Calculated properties

## SnGeSiN4 (space group Pm)
PBEsol results
cell length a: 8.109 Å
unit-cell parameter b: 3.117 Å
cell parameter along the c axis: 8.139 Å
volumetric mass density: 5.058 g/cm3
average nearest-neighbor distance ⟨dNN⟩: 1.813 Å
∠(a, c) of the conventional cell: 118.5 deg

## Al2NP (space group P-4m2), +1.6% biaxial strain in the (110) plane
PBE results
cell length a: 3.505 Å
cell parameter along the c axis: 4.994 Å
volumetric mass density: 2.679 g/cm3
average nearest-neighbor distance ⟨dNN⟩: 2.087 Å
shortest bond length from N to its first coordination sphere: 2.011 Å
largest N–ligand distance in the first coordination shell: 2.011 Å

## Mo2Se3Te (space group P3m1), +1% biaxial strain in the (0001) plane
PBE+D3(BJ) results
cell length a: 3.365 Å
cell parameter along the c axis: 12.91 Å
volumetric mass density: 7.300 g/cm3
average nearest-neighbor distance ⟨dNN⟩: 2.569 Å
shortest bond length from Se to its first coordination sphere: 2.535 Å
largest Se–ligand distance in the first coordination shell: 2.547 Å

## Zr5Hf3N8 (space group P-6m2), +0.75% uniaxial strain along [0001]
r2SCAN results
cell length a: 3.162 Å
cell parameter along the c axis: 22.01 Å
volumetric mass density: 9.614 g/cm3
average nearest-neighbor distance ⟨dNN⟩: 2.278 Å
shortest bond length from Hf to its first coordination sphere: 2.264 Å
largest Hf–ligand distance in the first coordination shell: 2.269 Å

## Sn3Ge7 (space group R3m), +0.75% biaxial strain in the (0001) plane
PBE results
cell length a: 4.284 Å
cell parameter along the c axis: 52.74 Å
volumetric mass density: 5.137 g/cm3
average nearest-neighbor distance ⟨dNN⟩: 2.579 Å
shortest bond length from Sn to its first coordination sphere: 2.649 Å
largest Sn–ligand distance in the first coordination shell: 2.789 Å

## Ni7Ge2Si2 (space group P3m1), at 2 GPa
PBEsol results
cell length a: 3.874 Å
cell parameter along the c axis: 9.746 Å
volumetric mass density: 8.028 g/cm3
average nearest-neighbor distance ⟨dNN⟩: 2.299 Å
shortest bond length from Ge to its first coordination sphere: 2.236 Å
largest Ge–ligand distance in the first coordination shell: 2.661 Å

## Ca2MnB6O12 (space group R-3)
PBE+U results
cell length a: 6.872 Å
cell parameter along the c axis: 16.86 Å

## ZrSnPtSe6 (space group R3), +0.8% biaxial strain in the (0001) plane
rev-vdW-DF2 results
cell length a: 6.568 Å
cell parameter along the c axis: 18.04 Å
volumetric mass density: 6.495 g/cm3
average nearest-neighbor distance ⟨dNN⟩: 2.591 Å
shortest bond length from Sn to its first coordination sphere: 2.730 Å
largest Sn–ligand distance in the first coordination shell: 2.759 Å